DFT results

orthorhombic NbCoTe$_2$ in Cmce; r2SCAN+rVV10; cobalt 3d occupation number per atom: 7.9; centroid of the occupied Co 3d PDOS (E$_F$ = 0): -2.21 eV; niobium 4d occupation number per atom: 4.4; centroid of the occupied Nb 4d PDOS (E$_F$ = 0): -2.79 eV; tellurium 5s occupation number per atom: 1.8; centroid of the occupied Te 5s PDOS (E$_F$ = 0): -11.86 eV
orthorhombic LaSrON in Pmma; DFT-r2SCAN; lanthanum 5d occupation number per atom: 1.6; occupied La 5d band center relative to the valence band maximum: -2.08 eV; lanthanum 4f occupation number per atom: 0.2; occupied La 4f band center relative to the valence band maximum: -1.51 eV; oxygen 2p occupation number per atom: 5.1; occupied O 2p band center relative to the valence band maximum: -2.92 eV
monoclinic GaIr$_2$Ba$_3$ in P2$_1$/c; DFT-r2SCAN; barium 5p occupation number per atom: 6.0; centroid of the occupied Ba 5p PDOS (E$_F$ = 0): -13.91 eV; iridium 5d occupation number per atom: 8.4; centroid of the occupied Ir 5d PDOS (E$_F$ = 0): -2.21 eV; gallium 4s occupation number per atom: 1.5; centroid of the occupied Ga 4s PDOS (E$_F$ = 0): -6.29 eV
Cs2BaInBi2 in Pmc21; r2SCAN+rVV10; cesium 5p occupation number per atom: 5.9; centroid of the occupied Cs 5p PDOS (E$_F$ = 0): -10.84 eV; barium 5p occupation number per atom: 6.0; centroid of the occupied Ba 5p PDOS (E$_F$ = 0): -14.55 eV; indium 5s occupation number per atom: 1.5; centroid of the occupied In 5s PDOS (E$_F$ = 0): -5.22 eV
orthorhombic IrRu$_5$Cr$_2$ in Amm2; DFT-r2SCAN; chromium 3d occupation number per atom: 4.9; centroid of the occupied Cr 3d PDOS (E$_F$ = 0): -2.28 eV; ruthenium 4d occupation number per atom: 7.2; centroid of the occupied Ru 4d PDOS (E$_F$ = 0): -3.04 eV; iridium 5d occupation number per atom: 7.8; centroid of the occupied Ir 5d PDOS (E$_F$ = 0): -3.75 eV
Ba3ReO5Cl2 in Cmcm; DFT-r2SCAN; barium 5p occupation number per atom: 5.9; occupied Ba 5p band center relative to the valence band maximum: -13.09 eV; rhenium 5d occupation number per atom: 4.1; occupied Re 5d band center relative to the valence band maximum: -6.35 eV; oxygen 2p occupation number per atom: 4.9; occupied O 2p band center relative to the valence band maximum: -4.55 eV
cubic USrBa$_2$O$_6$ in Fm$\bar{3}$m; DFT-r2SCAN; barium 5p occupation number per atom: 5.9; occupied Ba 5p band center relative to the valence band maximum: -11.84 eV; uranium 6d occupation number per atom: 1.8; occupied U 6d band center relative to the valence band maximum: -2.94 eV; uranium 5f occupation number per atom: 2.5; occupied U 5f band center relative to the valence band maximum: -1.66 eV
monoclinic GaCuAgF$_6$ in C2/c; r2SCAN+U; silver 4d occupation number per atom: 10; occupied Ag 4d band center relative to the valence band maximum: -0.67 eV; copper 3d occupation number per atom: 9.1; occupied Cu 3d band center relative to the valence band maximum: -4.28 eV; gallium 4s occupation number per atom: 0.4; occupied Ga 4s band center relative to the valence band maximum: -7.65 eV
monoclinic Rb$_6$Br$_2$Cl$_3$F in C2/m; r2SCAN+rVV10; fluorine 2p occupation number per atom: 5.8; occupied F 2p band center relative to the valence band maximum: -0.92 eV
monoclinic Sc$_6$P$_2$Te$_3$S in C2/m; DFT-r2SCAN; tellurium 5p occupation number per atom: 4.7; centroid of the occupied Te 5p PDOS (E$_F$ = 0): -3.89 eV; sulfur 3p occupation number per atom: 4.8; centroid of the occupied S 3p PDOS (E$_F$ = 0): -5.53 eV
monoclinic NpTlBr$_5$ in C2/c; r2SCAN+U; thallium 6s occupation number per atom: 2.0; occupied Tl 6s band center relative to the valence band maximum: -3.48 eV; thallium 6p occupation number per atom: 0.7; neptunium 6d occupation number per atom: 2.2; neptunium 5f occupation number per atom: 3.8; occupied Np 5f band center relative to the valence band maximum: -1.33 eV
Cs2C2 in P-62m; DFT-r2SCAN; cesium 5p occupation number per atom: 5.9; occupied Cs 5p band center relative to the valence band maximum: -8.39 eV; carbon 2p occupation number per atom: 3.3; occupied C 2p band center relative to the valence band maximum: -1.25 eV